Computed values

Calculations on cooperite (PtS) (-1.5% uniaxial strain along [100], other dimensions held) with BEEF-vdW yield a lowest zone-centre optic mode frequency (negative when imaginary) of 101.1 cm^-1.
Calculations on hexagonal-diamond Ge (P63/mmc) (+3% shear strain between [0001] and [11-20]) with Tersoff (force field) yield a lowest zone-centre optic mode frequency (negative when imaginary) of 109.3 cm^-1.
With DFT-PBEsol, we obtain for Al1 O4 V1 (F-43m) a lowest zone-centre optic mode frequency (negative when imaginary) of 25.88 cm^-1.
Calculations on Mg2 Ti3 (R-3m) (-0.8% biaxial strain in the (0001) plane) with MACE-MPA-0 (machine-learned potential) yield a lowest zone-centre optic mode frequency (negative when imaginary) of 120.7 cm^-1.